Formula	System	Theory	Remark	Hafnium-chlorine distance in the transition-state geometry, for the bond that forms [Å]	Cl-H separation at the saddle point (bond broken in the reaction) [Å]	Lower bound on ν‡, the imaginary frequency at the saddle point [cm^-1]
pristine monoclinic HfO2(-111)	etch step *HfCl + HCl(g) → *HfCl-Cl + H (on 1 O), where Cl is shared with Hf (HCl splitting its H-Cl bond; once the site has reacted with 1 HCl), 1.31 nm² surface cell	r²SCAN+rVV10	the saddle covers only a later part of the step	2.75	2.20	33